First-principles data

| crystal | space group | case | method | remark | result |
|---|---|---|---|---|---|
| 2×1-reconstructed Si(100) slab with both atoms of every dimer singly Cl-terminated | - | O atom (in C3H6O2; bonded to H and C) of reacted EtCOOH (inserted into a surface Si-Si bond), coverage 0.85 per nm² | HSE06 ΔSCF on r2SCAN+rVV10 geometries | not checked against measurements; other products may be lower | core-level O 1s binding-energy shift (relative to O bonded to H and C in gaseous EtCOOH) -1.72 eV |
| tetragonal SrTiO3 | - | strontium–oxygen divacancy (V_Sr–V_O), charge +1, spin 1/2, on the O site with 4 Sr and 2 Ti at a mean 2.49 Å, about C1 symmetry, nucleus: Ti with 6 O at 1.80 to 2.30 Å, 2.3 Å from the atom with the most spin | r2SCAN on HSE06 geometries | this charge is never the stable one; some of the distortion may be the host's own; in a test radical the isotropic part was over 25% off the all-electron value | isotropic ⁴⁷Ti hyperfine coupling a 1.34 MHz; axial ⁴⁷Ti hyperfine coupling b (A∥ = a + 2b) -0.31 MHz |
| TiN(100) (clean surface) | - | intact adsorbed Hf(NMe2)4, coverage 0.86 per nm² | r2SCAN on r2SCAN+rVV10 geometries | - | work function with the adsorbate 2.37 eV |
| ZnInGaO4 | R3m | Ca on In's site, ordered model, charge -1 | DFT-PBEsol | - | distance from Ca to O (the 4 nearest O) 2.31 Å; stretching force constant between Ca and O (the 4 nearest O) 2.8 eV/Å²; distance from Ca to O (the 5th to 6th nearest O) 2.32 Å; stretching force constant between Ca and O (the 5th to 6th nearest O) 2.6 eV/Å² |
| Pt8In2As | P4/mmm, no. 123 | r2SCAN structure | r2SCAN+SOC + Boltzmann transport with a constant mean free path | the same calculation in r2SCAN missed its lab check | ordinary weak-field Hall coefficient at 295 K (negative if electron-like) (field along a) 10.1 ×10⁻¹⁰ m³/C; ordinary weak-field Hall coefficient at 295 K (negative if electron-like) (field along c) 10.4 ×10⁻¹⁰ m³/C; ordinary weak-field Hall coefficient at 295 K (negative if electron-like) (averaged over directions) 10.2 ×10⁻¹⁰ m³/C |
| near-interface N dangling bond with mixed back bonds (two Si, one Ga) for Si3N4 on polar-oriented Al0.25Ga0.75N | - | 1.4 Å into the amorphous Si3N4 from interface 1, the metal face, (0001), of Al0.25Ga0.75N against Si3N4, total charge +1, reaction: N-H + H on an anion → bare N + H2 | DFT-r2SCAN | one path at one site in one model; a lower spin state wasn't relaxed; only H's modes are counted; not checked against measurements | zero-point correction to the forward barrier (with hydrogen) -0.261 eV; zero-point correction to the forward barrier (with deuterium) -0.185 eV; zero-point correction to the reverse barrier (with hydrogen) -0.025 eV; zero-point correction to the reverse barrier (with deuterium) -0.018 eV; zero-point correction to the reaction energy (with hydrogen) -0.236 eV; zero-point correction to the reaction energy (with deuterium) -0.167 eV |
| amorphous In-Ga-Zn oxide (In:Ga:Zn = 4:1:1) | - | O atom (bonded to 4 In at 2.11 to 2.64 Å), defect-free, quenched sample 4 | LAK on r2SCAN geometries | such values missed their lab check; a learned potential made the glass | quadrupole coupling C_Q of ¹⁷O -2.00 MHz |
| cubic diamond (C) | - | substitutional Ag (Ag_C), in its lowest form at each charge | DD-r2SCAN | the spin is unsure | lowest principal value of the elastic dipole (positive if it expands the crystal) (charge +1, Fermi level at the valence band top) 29.7 eV; middle principal value of the elastic dipole (positive if it expands the crystal) (charge +1, Fermi level at the valence band top) 44.1 eV; highest principal value of the elastic dipole (positive if it expands the crystal) (charge +1, Fermi level at the valence band top) 44.1 eV |
| the aqueous cleavage of the Si-Si bond of SiF-Si at a corner of a ten-atom cage cut from silicon and capped with H, as on a (111) face (a cluster model of silicon) by F⁻ | - | 3 further explicit waters, etchant at 1 mol/L, associative path | r2SCAN-D4/SMD//B3LYP-D4 | this method missed its lab check; rough, as its top isn't a saddle; B3LYP-D4 and ωB97M-V disagree, so the saddle may be misplaced | Gibbs energy barrier at 25 °C (largest rise from the reactants or any minimum reached first) 78.5 kJ/mol; log10 of the Eyring rate per bond in s⁻¹ (25 °C, 1 mol/L of etchant) -1.0 |
| a-SiO2 with 4.1 Si-CH3 groups/nm² | - | etch step (*O)3Si(CH3) + HF(g) + NH3(g) → (*O)3SiF + CH4(g) + NH3(g) (HF replacing CH3, with NH3 as the proton's relay), at the Si that starts bonded to O at 1.62, O at 1.64, O at 1.67 and C at 1.85 Å, whose 1.85 Å bond breaks, 1.45 nm² cell | r2SCAN+rVV10 | may include the release of crowding strain; one patch of a glass that a learned potential made; one site of one small amorphous model | zero-point correction to the reaction energy (from the separated reactants to the separated products) 0.04 eV |
| bare Cu2O(111) | - | ordered monolayer of the carboxylic acid C7H5F9O2 (R-COOH → RCOO* + H*, R = 1H,1H,2H,2H-perfluorohexyl, H* on a surface anion), 3.23 molecules per nm², 1 per cell | rev-vdW-DF2 | this kind of calculation missed its lab check; such tilts were far too large; a non-stoichiometric surface may be more stable; protons moved, so the layer isn't quite the equation's product; includes a rearrangement of the surface | tilt of the tails from the surface normal 43 degrees |
| hydroxylated (-111) surface of monoclinic HfO2 with 2.3 terminal OH/nm² and 2.3 bridging OH/nm² | - | band of the O-H stretch of OH bonded to two Hf (one mode per cell) at the reacting site after the step O-H* + HfBr4 → O-HfBr3* + HBr, 1.3 nm² cell | r2SCAN+rVV10 | such values missed their lab check in r2SCAN+rVV10; the product may have lower forms | harmonic wavenumber 3784 cm-1; anharmonic wavenumber (Morse estimate) 3594 cm-1; harmonic wavenumber with D in place of H 2754 cm-1 |
| alpha-Al2O3 | R-3c, no. 167 | P substituting for O (P_O), charge -1 | DFT-r2SCAN | such values missed their lab check, which had only other elements | initial-state Al 2p binding-energy shift from the perfect crystal (mean over 2 atoms 2.1 Å from the defect's centre) -1.21 eV; initial-state Al 2p binding-energy shift from the perfect crystal (mean over 2 atoms 2.2 Å from the defect's centre) -1.08 eV |
| 2H-WS2 | P63/mmc | Sr on W's site | r2SCAN+rVV10 | the spin is unsure | unpaired electrons (charge 0) 0.0 |
| Nb4N3 | I4/mmm, no. 139 | Cu interstitial (Cu_i) | DFT-r2SCAN | - | Bader charge of Cu -1.06 e; magnetic moment of Cu 0.0 μB; relaxation volume 11.0 Å³; shortest Cu-Nb distance 2.32 Å |
| Ce-doped m-Hf0.25Zr0.75O2 (P21/c), 3.12 cat% Ce | - | stress-free, one quasi-random Zr24Hf7CeO64 cell | r2SCAN+rVV10 | - | shortest edge of the pseudocubic cell 5.133 Å; middle edge of the pseudocubic cell 5.233 Å; longest edge of the pseudocubic cell 5.291 Å |